Computed values

- HfInV₂ [P4/mmm], in the HfZr₂In lattice: SCAN (remark: doubtful) Fermi-surface average of vF 2.463 10⁵ m/s
- manganese telluride (MnTe) [P6₃/mmc], under biaxial strain of +2% in the (0001) plane, other dimensions fixed: PBEsol Fermi-surface average of vF 2.999 10⁵ m/s, maximum spin magnetic moment on a single atom 3.855 μB, strain energy 4.745 meV/atom, mean biaxial stress (tension positive) 1.902 GPa [experimental value: unstrained MnTe (NiAs type, P63/mmc): ordered moment 5 μB (for Mn)]